First-principles data

sodium nickel selenide (NaNiSe₂) (#15), (001) surface, 4.9 Å thick film; PBEsol; specific surface energy 0.47 J m⁻²